Computed values

Formula, Symmetry, Case, Theory, Remark, Result
beta-trisilicon tetranitride, -, "Zn_i defect, charge +2", r2SCAN + T-matrix, "not checked against measurements; the defect's scattering is probably a little low; a weak resonance can come from the cell's size; this method makes the pure crystal's conductivity far too high; rough, as an atom is too loosely held to be harmonic", resonant phonon-scattering frequency 1.2 THz
two-monolayer pseudomorphic Co film on Rh(111), -, -, PBEsol, the added element's arrangement is assumed, d-band centre of top-layer Co relative to the Fermi level -1.29 eV
interstitial C at the metastable form of the coincidence interface of Si-terminated NiSi2(111) with N-terminated TiN(111), -, "one solute atom per 0.88 nm², matched at 7:12 surface cells, rotated by 10.9°, TiN strained by -2.8% and -2.8%", r²SCAN, "this method missed its lab check; an idealized interface, with no sites tried inside the TiN; the clean interface may be only metastable; the conductor would break within itself first; the fracture surfaces are metastable", Rice-Wang change in the work of separation per solute atom (negative if embrittling) (solute on the TiN fracture surface) -1.01 eV; change in the work of separation per area (solute on the TiN fracture surface) -0.18 J/m²
chlorine-covered silicon (110) surface, -, "reaction GeH2(g) + Cl* → GeH2Cl* (insertion in a surface bond) at a surface Si atom, 1.25 nm² cell", HSE06-D3(BJ)//r2SCAN+rVV10, not checked against measurements; includes the strain of a crowded layer, adsorption energy before reaction (negative if bound) -0.46 eV; reaction energy (from the separated reactants to the product) -0.37 eV
4H-carborundum, P63mc, "Cl_C–H_i complex, 4H polytype, charge +1, spin 1/2, on the quasi-cubic site of C, about C1 symmetry, nucleus: Si with 4 C at 1.87 to 1.90 Å, 3.31 Å from the atom with the most spin", DD-PBE0 on HSE06 geometries, -, net spin on the atom (in its Voronoi cell) 0.018 electrons
amorphous Al2O3 with 7.2 OH per nm², -, "pentanenitrile adsorbed, 1.11 nm² cell", r2SCAN+rVV10, one patch of a glass that a learned potential made; the slab has a lower form, shortest distance from the molecule's N to the surface's Al 2.04 Å; net Bader charge of the adsorbed molecule 0.01 e
gas-phase dissociative ionization e⁻ + GeMe2(vinyl) → GeMe(vinyl)⁺ + CH3 + 2 e⁻, -, -, r2SCAN-D4//ωB97X-D3(BJ), not checked against measurements, thermochemical threshold energy at 0 K 9.71 eV
bare TiN(100), -, "inhibitor layer of 3-hexyne (bound by hexyne → C6H9* + ½ H2), 1.78 nm² cell", rev-vdW-DF2//r2SCAN+rVV10, r2SCAN+rVV10 missed its lab check on layers' densities and losses; its electronic state is in doubt, reaction energy per added molecule (from 0 to 0.6 per nm²) -0.70 eV; reaction energy per added molecule (from 0.6 to 1.1 per nm²) -0.80 eV; reaction energy per added molecule (from 1.1 to 1.7 per nm²) -0.88 eV; reaction energy per added molecule (from 1.7 to 2.2 per nm²) -0.76 eV; reaction energy per added molecule (from 2.2 to 2.8 per nm²) -0.24 eV; reaction energy per added molecule (from 2.8 to 3.4 per nm²) 0.49 eV